DFT results

With DFT-r2SCAN, we obtain for an O atom (bonded to 1 In, 1 Ga and 1 Zn; 3.47 Å from the defect) at an O vacancy holding two H (charge +2; as one H on metal and a hydroxyl; the missing O was bonded to 1 In, 1 Ga and 1 Zn; nearest metals Ga at 1.6 Å, Zn at 2.0 Å, Zn at 3.0 Å, In at 3.0 Å and In at 3.6 Å) in reduced-density amorphous InGaZnO4 (ρ = 5.24 g cm⁻³) (remark: not checked against measurements; a learned potential made the glass; without the cell's charged background, about 0.2 eV higher per unit of positive charge; with the core hole its sign may differ) an O 1s binding energy shift in the initial-state approximation, relative to the O mean in the pristine film of 0.38 eV and an initial-state chemical shift of the O 1s XPS binding energy from the same atom's defect-free value of 0.08 eV.